| crystal | case | functional | remark | result |
|---|---|---|---|---|
| elemental silicon | Se_Si–Cl_i complex, spin-polarized, total moment 0 μB at charge state +1 and 1 μB at charge state 0 | r2SCAN meta-GGA | it has rearranged away from the named sites; depends on the cell's size; this method missed its lab check | (0/+) charge transition level above the VBM 0.73 eV; (0/+) charge transition level below the CBM 0.05 eV |
| elementary step Al(N(CH3)2)Cl* → N(CH3)2* + AlCl* on NiAl(100) (Al termination) | - | rev-vdW-DF2 | - | Al-N bond length in the transition state (breaking bond) 2.99 Å; rigid-slab imaginary frequency at the first-order saddle point, given as a positive number 141 1/cm; total net Bader charge of the adsorbed species in the TS geometry -1.15 e; zero-point energy correction to the forward activation energy -0.06 eV |
| extra F atom at an interstitial site near the amorphous HfO2/amorphous InGaZn4O7 interface | 6.1 Å into the amorphous InGaZn4O7 from interface 1, bonded to 1 In + 1 Zn at charge -1, Fermi level at the VBM of amorphous InGaZn4O7, against F2 molecules | HSE06 hybrid DFT | one site in one model; not checked against measurements | ΔH_f (q = -1) -0.14 eV |
| reaction Cu(acac)2* → Cu(CH3C(O)CHC(CH2)O)(acac)* + H* on Al-terminated θ-CuAl2(001) precovered with 16.4 H per nm² | 1.83 nm² cell, acac: acetylacetonate | r²SCAN+rVV10//rev-vdW-DF2 | the same calculation in rev-vdW-DF2 missed its lab check on clean surfaces' barriers; the barrier may be too high, as the path starts above the reactants' lowest state; the surface itself rearranges; the layer rearranges into a higher form than its reference, and a lower one may exist; may include a further rebuilding of the surface; the clean surface was searched harder than the layer; it binds differently on the clean surface | transition-state energy relative to that on the clean surface, both referenced to the gas phase 0.99 eV |
| the reaction RuO(chd)* → RuO* + chd* on Ru(0001) | chd: 1,3-cyclohexadiene | harmonic transition-state theory on r²SCAN+rVV10//rev-vdW-DF2 | the same calculation in rev-vdW-DF2 missed its lab check on barriers; the barrier may be too low, as DFT didn't follow the whole path | common logarithm of the rate constant of the back reaction in s⁻¹ per site, at 300 °C and unit coverages 6.0 |
| bare Ge(100) in the p(2×2) buckled-dimer reconstruction | Cl atom (bonded to Ta; Cl-Ta 2.33 Å; one of 3 alike) of intact adsorbed TaCl5, θ = 0.78 nm⁻² | r²SCAN+rVV10 | - | height along the surface normal, measured from the adsorbate-free slab's topmost heavy atom 2.1 Å |
| CH3OH(ads) → CH3O(ads) + H(ads) on Rh(211) at a Cl precoverage of 5.6 nm⁻² | 1.07 nm² surface supercell | harmonic transition-state theory on optB88-vdW//rev-vdW-DF2 | the same calculation in rev-vdW-DF2 missed its lab check on clean surfaces' barriers; any barrier to entering the layer is left out | base-10 logarithm of the reaction probability per incident gas molecule at 300 °C, if not blocked by the layer -3.8 |
| amorphous gallium zinc oxide with an atomic Ga:Zn ratio of 2:1 | Zn atom (bonded to 3 O at 1.91 to 1.96 Å), melt-quench model no. 4, without defects | LAK on r²SCAN geometries | such values missed their lab check; a learned potential made the glass | ⁶⁷Zn C_Q 44.4 MHz |